{"formula": "uncovered Cu(111) versus amorphous HfO2 with a surface density of 6.7 F per nm²", "case": "initial uptake of (cyclopentadienyl)tris(dimethylamido)hafnium with no inhibitor, p_precursor = 10 Pa", "xc": "transition-state theory on rev-vdW-DF2//r2SCAN+rVV10 (no better than guessing on published processes)", "remark": "this method missed its lab check on sticking probabilities; first steps on ideal surfaces, not a film's selectivity; one patch of a glass that a learned potential made; the slab has a lower form; this approach missed its lab check on selectivity; uptake on Cu(111) may be too high; uptake on fluorinated HfO2 may be too high", "log10 of the uptake rate on Cu(111) over that on fluorinated HfO2 at 150 °C": -1.5}